Calculated properties

Crystal; Symmetry; Functional; Remark; Result
MgI2 on In2Se3-tet; -; r2SCAN+rVV10; -; "binding energy between the layers 10.0 meV/Å^2; interface spacing 3.65 angstrom; dipole-induced potential step at the interface -0.0647 eV"
Ia3̄ Sc₂O₃(100)/P2₁ HfZrO₄(001) [ferroelectric hafnia (100)] heterojunction; -; r2SCAN+rVV10 with HSE06 band edges; -; "hole barrier from the film into the substrate 0.444 eV; electron barrier from the substrate into the film 0.410 eV"
R3̄m AgScO₂(011̄2)/Pmc2₁ ScAlN₂(010) [wurtzite (10-10)] heterojunction; -; r2SCAN+rVV10 with HSE06 band edges; -; "hole barrier from the film into the substrate -0.788 eV; electron barrier from the substrate into the film -1.48 eV"
F4̄3m ZnSe(110)/Fm3̄m Na₂O(110) heterojunction; -; r2SCAN+rVV10 with HSE06 band edges; -; "hole barrier from the film into the substrate 1.91 eV; electron barrier from the substrate into the film 0.661 eV"
Fm3̄m BaS(100)/P2₁2₁2₁ BaSiO₃(001) heterojunction; -; r2SCAN+rVV10 with HSE06 band edges; -; "hole barrier from the film into the substrate 2.33 eV; electron barrier from the substrate into the film -1.07 eV"
monolayer ZrSe3 on Pd(100); -; r2SCAN+rVV10; the sheet didn't stay whole; "unrelaxed separation energy per unit area 2.00 J/m^2; interfacial separation d_int 2.24 angstrom; contact work function 5.15 eV; change in vacuum level upon adsorption of the 2D material -0.148 eV"
interface of In₀.₁₈₇₅Ga₀.₈₁₂₅Sb with In₀.₁₂₅Al₀.₈₇₅Sb on a (001) InAs substrate; -; HSE06 + spin-orbit coupling; -; "electron barrier from the first layer into the second layer 0.478 eV; hole barrier from the first layer into the second layer 0.399 eV; computed band gap of the first layer 0.439 eV; computed band gap of the second layer 1.32 eV"
amorphous SiO2/HfO2 with an oxide layer of Ba; -; r2SCAN meta-GGA; a learned potential made the glass; "Vt shift -1.33 V; added thickness 3.11 angstrom"
Fm-3m Pd(110) on I-42d ZnGeAs2(110); -; r2SCAN+rVV10; this method failed a lab check: work of separation; work of separation 3.12 J/m^2
Pm3̄m VIr₃(100) on a Pm3̄m SrTiO₃(100) substrate; -; r2SCAN+rVV10; this method failed a lab check: work of separation; work of separation 3.77 J/m^2
Pt₂Si/Si(111) Schottky junction; -; r2SCAN meta-GGA; -; interfacial energy γ 0.501 J/m^2
W(110) on ZrSiO4(101) (zircon structure); -; r2SCAN+rVV10; -; equilibrium interface separation deq 2.16 angstrom
P4/mmm MnGa(101) on a Fm3̄m Na₂S(111) substrate; -; r2SCAN+rVV10; this method failed a lab check: work of separation; work of separation 0.592 J/m^2
orthorhombic BaNi₂Si₂; Cmcm; r2SCAN meta-GGA; -; heat of formation -0.59 eV per atom
Cmmm Nb₅B₆(010) on an I4/mmm Pt₂Si(100) substrate; -; r2SCAN+rVV10; -; "work of separation 4.16 J/m^2; minimum atom–atom distance between film and substrate 2.59 angstrom; interfacial contact potential -1.09 eV"
Pm3̄m ZrIr₃(100) on a Pnma HfSi(001) substrate; -; r2SCAN+rVV10; -; "work of separation 5.31 J/m^2; minimum atom–atom distance between film and substrate 2.29 angstrom; interfacial contact potential 1.30 eV"